DFT results

DFT (r2SCAN) predicts that rhombohedral ZnSnPb3Te5 (space group R3m, #160) (remark: doubtful: it includes the strain energy of another functional's geometry) has a ΔEf of -0.37 eV/atom.
PET-OMat-S (machine-learned potential) predicts that orthorhombic Pd6Fe2V (space group Fmmm, #69) (-3% uniaxial strain along [001]) has a strain energy of 4.421 meV per atom and a tension-positive uniaxial stress of -3.180 GPa.
rVV10 predicts that monoclinic C8H4P2 (space group P2_1/c, #14) (remark: doubtful: it relaxed to a cell whose proportions differ from the given one's by over 8%) has a directional harmonic mean hole mass ⟨1/mh*⟩⁻¹ of 1.373 m₀.
optPBE-vdW predicts that rhombohedral Y5P (space group R-3m, #166) has a ΔEf of -0.48 eV/atom.